RPBE on r²SCAN geometries run on trigonal V₂N in P-31m, #162, Ir impurity, chemical potentials bounded by the elemental phases or spontaneous vacancy formation, competing compounds not considered (remark: the same calculation in r2SCAN missed its lab check) finished: equilibrium activation energy of diffusion by V vacancies, from its most stable site (V-rich) = 4.55 eV, equilibrium activation energy of diffusion by V vacancies, from its most stable site (N-rich) = 3.27 eV